{"formula": "monoclinic Ge(BF4)2", "sg": "No. 5", "xc": "r²SCAN+rVV10", "interlayer binding energy without relaxation of the isolated layer [meV Å⁻²]": 36.9, "basal spacing of the crystal [angstrom]": 5.57, "nearest atom-pair distance across the interlayer gap [angstrom]": 2.68}
{"formula": "triclinic C22H20Ag2F6N4O6S2", "sg": "No. 2", "xc": "r²SCAN+rVV10", "interlayer binding energy without relaxation of the isolated layer [meV Å⁻²]": 20.6, "basal spacing of the crystal [angstrom]": 7.03, "nearest atom-pair distance across the interlayer gap [angstrom]": 2.42}
{"formula": "PtAlSe4", "sg": "P2/m", "xc": "r²SCAN+rVV10", "interlayer binding energy without relaxation of the isolated layer [meV Å⁻²]": 36.1, "basal spacing of the crystal [angstrom]": 5.50, "nearest atom-pair distance across the interlayer gap [angstrom]": 3.08}
{"formula": "tetragonal Tl2SnIBrCl2", "sg": "No. 107", "xc": "r²SCAN+rVV10", "interlayer binding energy without relaxation of the isolated layer [meV Å⁻²]": 166.5, "basal spacing of the crystal [angstrom]": 8.53, "nearest atom-pair distance across the interlayer gap [angstrom]": 3.41}
{"formula": "monoclinic C2H9N2O5PTi", "sg": "No. 14", "xc": "r²SCAN+U+rVV10", "interlayer binding energy without relaxation of the isolated layer [meV Å⁻²]": 97.3, "basal spacing of the crystal [angstrom]": 9.06, "nearest atom-pair distance across the interlayer gap [angstrom]": 1.78}
{"formula": "triclinic Cu2Se3O6", "sg": "No. 2", "xc": "r²SCAN+rVV10", "interlayer binding energy without relaxation of the isolated layer [meV Å⁻²]": 24.2, "basal spacing of the crystal [angstrom]": 6.13, "nearest atom-pair distance across the interlayer gap [angstrom]": 2.78}
{"formula": "C12H12HoNaO12", "sg": "C2221", "xc": "r²SCAN+rVV10", "interlayer binding energy without relaxation of the isolated layer [meV Å⁻²]": 246.9, "basal spacing of the crystal [angstrom]": 15.12, "nearest atom-pair distance across the interlayer gap [angstrom]": 1.59}
{"formula": "orthorhombic UTeO5", "sg": "No. 57", "xc": "r²SCAN+rVV10", "interlayer binding energy without relaxation of the isolated layer [meV Å⁻²]": 64.6, "basal spacing of the crystal [angstrom]": 5.28, "nearest atom-pair distance across the interlayer gap [angstrom]": 2.80}
{"formula": "monoclinic Au2SbF8", "sg": "No. 12", "xc": "r²SCAN+rVV10", "interlayer binding energy without relaxation of the isolated layer [meV Å⁻²]": 31.1, "basal spacing of the crystal [angstrom]": 3.60, "nearest atom-pair distance across the interlayer gap [angstrom]": 2.68}
{"formula": "InSb2S4F", "sg": "C2/m", "xc": "r²SCAN+rVV10", "interlayer binding energy without relaxation of the isolated layer [meV Å⁻²]": 42.7, "basal spacing of the crystal [angstrom]": 5.43, "nearest atom-pair distance across the interlayer gap [angstrom]": 3.19}
{"formula": "monoclinic C5H5CdIN6O", "sg": "No. 14", "xc": "r²SCAN+rVV10", "interlayer binding energy without relaxation of the isolated layer [meV Å⁻²]": 39.9, "basal spacing of the crystal [angstrom]": 6.61, "nearest atom-pair distance across the interlayer gap [angstrom]": 1.74}
{"formula": "triclinic In3ZrF7", "sg": "No. 1", "xc": "r²SCAN+rVV10", "interlayer binding energy without relaxation of the isolated layer [meV Å⁻²]": 42.5, "basal spacing of the crystal [angstrom]": 5.02, "nearest atom-pair distance across the interlayer gap [angstrom]": 2.58}
{"formula": "monoclinic Ba2(C2O4)2·7H2O", "sg": "No. 15", "xc": "r²SCAN+rVV10", "interlayer binding energy without relaxation of the isolated layer [meV Å⁻²]": 178.4, "basal spacing of the crystal [angstrom]": 6.84, "nearest atom-pair distance across the interlayer gap [angstrom]": 1.71}
{"formula": "NaAt·2H2O", "sg": "P-1", "xc": "r²SCAN+rVV10", "interlayer binding energy without relaxation of the isolated layer [meV Å⁻²]": 25.8, "basal spacing of the crystal [angstrom]": 6.43, "nearest atom-pair distance across the interlayer gap [angstrom]": 2.70}
{"formula": "triclinic C34H32N4O8Zn2", "sg": "No. 2", "xc": "r²SCAN+rVV10", "interlayer binding energy without relaxation of the isolated layer [meV Å⁻²]": 22.0, "basal spacing of the crystal [angstrom]": 7.33, "nearest atom-pair distance across the interlayer gap [angstrom]": 2.04}
{"formula": "triclinic C28H28Br2Cd2N4O10", "sg": "No. 2", "xc": "r²SCAN+rVV10", "interlayer binding energy without relaxation of the isolated layer [meV Å⁻²]": 22.9, "basal spacing of the crystal [angstrom]": 6.55, "nearest atom-pair distance across the interlayer gap [angstrom]": 1.72}
{"formula": "triclinic C22H16Cd3N30S6", "sg": "No. 2", "xc": "r²SCAN+rVV10", "interlayer binding energy without relaxation of the isolated layer [meV Å⁻²]": 29.9, "basal spacing of the crystal [angstrom]": 3.79, "nearest atom-pair distance across the interlayer gap [angstrom]": 2.44}
{"formula": "triclinic Na2Sb5O3(SCN)2F9", "sg": "No. 2", "xc": "r²SCAN+rVV10", "interlayer binding energy without relaxation of the isolated layer [meV Å⁻²]": 28.0, "basal spacing of the crystal [angstrom]": 12.40, "nearest atom-pair distance across the interlayer gap [angstrom]": 3.38}
{"formula": "C12H12CdN10O2", "sg": "P21/c", "xc": "r²SCAN+rVV10", "interlayer binding energy without relaxation of the isolated layer [meV Å⁻²]": 56.7, "basal spacing of the crystal [angstrom]": 6.29, "nearest atom-pair distance across the interlayer gap [angstrom]": 1.75}